First-principles data

LiYSeTe [P3m1, #156] was studied in r2SCAN+rVV10, where its hole mass (harmonic mean over directions) equals 0.388 m_e.
Within PBEsol+DMFT, YTi₂ [R3̄m, #166] (on the lattice of YSc2) is found to have a calculated band gap of 0.00 eV.
Within AM05, SrLu₂S₂H₄ [I4/mmm, #139] (+1% uniaxial strain along [100]) is found to have an energy relative to the unstrained cell of 0.636 meV/atom and a uniaxial stress, positive in tension of 1.426 GPa.
Within HSE06+D3(BJ), InGaO₃ [Cmc2₁, #36] is found to have an energy of formation of -1.78 eV/atom.
Within PET-OMAD-S (machine-learned potential), BaCa₄Cd [P4/mmm, #123] (+3% biaxial strain in the (001) plane, other dimensions held) (remark: without LO-TO splitting) is found to have a top optical phonon of 156 cm-1.
MoCu [P4/mmm, #123] was studied in DFT-r2SCAN, where its elastic constant C13 equals 167.5 GPa, its elastic constant C33 equals 265.4 GPa, its elastic constant C44 equals 122.0 GPa, its Poisson's ratio (Hill average) equals 0.382, its longitudinal speed of sound in a polycrystal equals 5.438 km/s and its transverse speed of sound in a polycrystal equals 2.376 km/s.
Within DFT-r2SCAN, HfNiCuIn [F-43m] (remark: without LO-TO splitting) is found to have a top optical phonon of 182 cm-1.
Within BEEF-vdW, LiFeO₃ [R3̄, #148] (remark: doubtful) is found to have a hole mass (harmonic mean over directions) of 3.493 m_e.
Within DFT-PBEsol, CsRb₂Ir₃S₆ [Cm, #8] (-2% biaxial strain in the (001) plane) is found to have an energy relative to the unstrained cell of 10.31 meV/atom and a mean in-plane stress, positive in tension of -3.993 GPa.
Sr₄SiGeO₈ [F222, #22] was studied in HISS, where its volume equals 15.4 Å³/atom.
Within DFT-r2SCAN, MgZr₂N [R3̄m, #166] is found to have a density of states within about 0.2 eV of the Fermi level of 0.638 states/eV per atom, a mean Fermi velocity of 3.221 10⁵ m/s, a Drude plasma energy (mean over directions) of 3.566 eV, a Drude plasma energy (in the basal plane) of 3.710 eV, a Drude plasma energy (along c) of 3.258 eV and a resistivity times mean free path, ρλ (mean over directions) of 15.51 10⁻¹⁶ Ω m².
Within DFT-PBEsol, InAlBAs₃ [Cm, #8] is found to have a transverse speed of sound in a polycrystal of 2.988 km/s and an elastic Debye temperature of 359.0 K.
ZrSn₂GeO₈ [I4̄, #82] was studied in MACE-MPA-0 (machine-learned potential), where its lowest optical phonon at the zone centre (negative if imaginary) equals 51.60 cm⁻¹.
TaNb₂As₅ [Cmc2₁, #36] was studied in DFT-PBEsol, where its density equals 8.329 g/cm³, its mean distance to the nearest neighbour equals 2.550 Å, its lattice constant a equals 5.059 Å, its lattice constant b equals 11.08 Å, its lattice constant c equals 10.55 Å and its mean distance from the As site to its first shell of neighbours equals 2.605 Å.
Within optB88-vdW, HgTaPd [P4/nmm, #129] is found to have a density of states within about 0.2 eV of the Fermi level of 0.427 states/eV per atom.
Mg₂Pb₃S₃Se₂ [R3̄m, #166] was studied in PET-MAD-S 1.6 (machine-learned potential), where its shear modulus (Hill average) equals 30.31 GPa, its Young's modulus (Hill average) equals 77.54 GPa, its elastic constant C11 equals 89.99 GPa, its elastic constant C12 equals 37.92 GPa, its elastic constant C13 equals 42.70 GPa and its elastic constant C33 equals 101.3 GPa.
ordered BBr₀.₅I₂.₅ [Pm, #6] was studied in PET-OMat-S+D3(BJ) (machine-learned potential), where its bulk modulus equals 6 GPa.
Within DFT-r2SCAN, Ag₂HgGeSe₂Te₂ [Fmm2, #42] (+3% uniaxial strain along [100]) is found to have a volume of 29.7 Å³/atom.
Within DFT-PBEsol, IrSi₂ [Pnnm, #58] (remark: without LO-TO splitting) is found to have a top optical phonon of 468 cm-1.
Within PET-OMAD-S+D3(BJ) (machine-learned potential), Cd₂Mg₃S₂Te₃ [R3m, #160] is found to have a shear modulus (Hill average) of 12.09 GPa, a Young's modulus (Hill average) of 33.38 GPa, an elastic constant C11 of 66.93 GPa, an elastic constant C12 of 37.84 GPa, an elastic constant C13 of 33.74 GPa and an elastic constant C33 of 76.94 GPa.
NbIrPb [F4̄3m, #216] was studied in DFT-r2SCAN (remark: without LO-TO splitting), where its top optical phonon equals 179 cm-1.
Within sX-LDA, MoSi2-type Ti2Pd [I4/mmm] is found to have a density of states within about 0.2 eV of the Fermi level of 0.557 states/eV per atom and a mean Fermi velocity of 4.783 10⁵ m/s.
MgZrNi₂ [Amm2, #38] was studied in SevenNet-l3i5 (machine-learned potential), where its volume equals 16.1 Å³/atom.
Within M06, YScN₂ [P3m1, #156] is found to have a calculated band gap of 1.63 eV.